DFT results

When monoclinic PdGeS3 (C2/m, monoclinic) is calculated with GLLB-SC, the theoretical band gap is 2.05 eV.